Formula; Space group; Functional; Remark; Result
orthorhombic Sr2SnS3 (strontium tin sulfide); Immm; r2SCAN+rVV10; has imaginary modes; "maximum imaginary frequency in the phonon spectrum (given as negative) -134 cm-1; highest phonon frequency ω_max 285 cm-1; highest zone-centre LO frequency 285 cm-1"
monoclinic GdBiO3 (gadolinium bismuth oxide); Cm; r2SCAN; has imaginary modes; "maximum imaginary frequency in the phonon spectrum (given as negative) -15 cm-1; highest phonon frequency ω_max 619 cm-1; highest zone-centre LO frequency 619 cm-1"
α-cesium perrhenate; I4_1/amd; r2SCAN; has imaginary modes; "maximum imaginary frequency in the phonon spectrum (given as negative) -49 cm-1; highest phonon frequency ω_max 1005 cm-1"
Mo3Ir; Pm-3n; r2SCAN; has imaginary modes; "maximum imaginary frequency in the phonon spectrum (given as negative) -47 cm-1; highest phonon frequency ω_max 272 cm-1"
orthorhombic La3BiO4Se3; Amm2; r2SCAN; has imaginary modes; "maximum imaginary frequency in the phonon spectrum (given as negative) -16 cm-1; highest phonon frequency ω_max 509 cm-1; highest zone-centre LO frequency 499 cm-1"
tetragonal Tb2O2Te (terbium oxytelluride); I4/mmm; r2SCAN; has imaginary modes; "maximum imaginary frequency in the phonon spectrum (given as negative) -24 cm-1; highest phonon frequency ω_max 596 cm-1; highest zone-centre LO frequency 556 cm-1"
orthorhombic K3Sm(BO3)2; Pnma; r2SCAN; has imaginary modes; "maximum imaginary frequency in the phonon spectrum (given as negative) -25 cm-1; highest phonon frequency ω_max 1405 cm-1; highest zone-centre LO frequency 1405 cm-1"
MgZr(SO4)3; R3c; r2SCAN; has imaginary modes; "maximum imaginary frequency in the phonon spectrum (given as negative) -26 cm-1; highest phonon frequency ω_max 1378 cm-1"